Simulation summary

r2SCAN+rVV10 predicts that C11H8N4 (P21/m) has a formation energy from the elements of 0.13 eV/atom.
r2SCAN meta-GGA predicts that ScIrSn (P6̄2m, no. 189) has a formation energy from the elements of -0.86 eV/atom.
r2SCAN meta-GGA gives Sr₃Al₂Sn₂ (Immm, no. 71) a formation energy from the elements of -0.62 eV/atom.
r2SCAN meta-GGA predicts that Fe2Co2Ni2GaAl (P-4m2) has a formation energy from the elements of -0.32 eV/atom.
r2SCAN+rVV10 gives YbCl₃ (P4₂/mnm, no. 136) a formation energy from the elements of -2.39 eV/atom. In experiments on YbCl3 (C2/m), the formation enthalpy is -963.7 kJ/mol.
r2SCAN+rVV10 predicts that CH₆Cl₃PZn (P1, no. 1) has a formation energy from the elements of -0.60 eV/atom.
r2SCAN+U predicts that TbMn2O5 (Pbam) has a formation energy from the elements of -2.69 eV/atom.
r2SCAN+rVV10 predicts that Cs₃Te₂₂ (I4/m, no. 87) has a formation energy from the elements of -0.28 eV/atom.
r2SCAN meta-GGA predicts that K₅RhO₄F₂ (Amm2, no. 38) has a formation energy from the elements of -1.77 eV/atom.
r2SCAN meta-GGA gives CeUN₂H (P4/nmm, no. 129) a formation energy from the elements of -1.39 eV/atom.
r2SCAN meta-GGA predicts that La₂Pt₈Sb (Amm2, no. 38) has a formation energy from the elements of -0.88 eV/atom.
r2SCAN meta-GGA gives BaZr₂As₂O (P4/mmm, no. 123) a formation energy from the elements of -1.85 eV/atom.